Calculated properties

compound	symmetry	method	result
ScZr2Al intermetallic	No. 123	r²SCAN	Sc–Al nearest-neighbor distance 3.10 Å; closest Zr–Zr contact distance 3.10 Å
LaPdGeSi2	I4mm	r²SCAN	Pd–Si nearest-neighbor distance 2.42 Å; Pd–Ge nearest-neighbor distance 2.52 Å; La–Si nearest-neighbor distance 3.23 Å
NiAgAu intermetallic	No. 129	r²SCAN	closest Ni–Ni contact distance 2.39 Å; Ni–Au nearest-neighbor distance 2.66 Å; closest Ag–Ag contact distance 2.88 Å
Sc2Pd9Zn intermetallic	No. 123	r²SCAN	closest Pd–Pd contact distance 2.74 Å; Pd–Zn nearest-neighbor distance 2.74 Å; Sc–Pd nearest-neighbor distance 2.78 Å
K2ZnSbH	No. 11	r2SCAN+rVV10	Zn–H nearest-neighbor distance 1.67 Å; Zn–Sb nearest-neighbor distance 2.60 Å; K–H nearest-neighbor distance 2.76 Å
La3Ni2Rh2As4 (lanthanum nickel rhodium arsenide)	No. 164	r²SCAN	Ni–As nearest-neighbor distance 2.38 Å; Rh–As nearest-neighbor distance 2.44 Å; La–As nearest-neighbor distance 3.08 Å
Y8GaGe3Se4	No. 166	r2SCAN+rVV10	Y–Ge nearest-neighbor distance 2.85 Å; Y–Ga nearest-neighbor distance 2.89 Å; Y–Se nearest-neighbor distance 2.94 Å
CsTlAgBr3 (cesium thallium silver bromide)	No. 11	r2SCAN+rVV10	Ag–Br nearest-neighbor distance 2.65 Å; Tl–Br nearest-neighbor distance 3.19 Å; Cs–Br nearest-neighbor distance 3.47 Å
Rb3Au3Cl8	C2/c	r2SCAN+rVV10	Au–Cl nearest-neighbor distance 2.30 Å; Rb–Cl nearest-neighbor distance 3.23 Å
Ti5Fe4Zn intermetallic	No. 123	r²SCAN	Ti–Fe nearest-neighbor distance 2.54 Å; Ti–Zn nearest-neighbor distance 2.72 Å
C4H4BrCuO4PS	No. 14	r2SCAN+rVV10	C–Br nearest-neighbor distance 1.89 Å
La2AuGaTe5 (lanthanum gold gallium telluride)	No. 36	r2SCAN+rVV10	Ga–Te nearest-neighbor distance 2.63 Å; Au–Te nearest-neighbor distance 2.66 Å; La–Te nearest-neighbor distance 3.21 Å
BaPd4Al8 intermetallic	No. 139	r²SCAN	Pd–Al nearest-neighbor distance 2.64 Å; closest Al–Al contact distance 2.66 Å; Ba–Al nearest-neighbor distance 3.18 Å
TeSe	No. 19	r2SCAN+rVV10	Te–Se nearest-neighbor distance 2.53 Å
BaRh2F12 (barium rhodium fluoride)	No. 2	r2SCAN+rVV10	Rh–F nearest-neighbor distance 1.80 Å; Ba–F nearest-neighbor distance 2.74 Å
FeCo5In4 intermetallic	No. 123	r²SCAN	Fe–Co nearest-neighbor distance 2.52 Å; Co–In nearest-neighbor distance 2.67 Å